First-principles data

## OH-terminated amorphous HfO₂ (6.7 OH nm⁻²), trimethylindium adsorbed on a full inhibitor layer of aniline (bound by aniline + OH* → C6H6N* + H2O; 4.2 per nm²), in-plane cell area 1.19 nm², pressure of the gas 10 Pa
transition-state theory on ωB97M-V//r²SCAN+rVV10 results
remark: not checked against measurements; one patch of a glass that a learned potential made; with estimated vibrations
log10(equilibrium coverage) of the molecularly adsorbed species at 250 °C, as a fraction of sites and with reactions neglected: -6.2